Simulation summary

We ran r2SCAN on orthorhombic CsAg₂F₆ (No. 41) and found that its formation enthalpy is -1.65 eV/atom.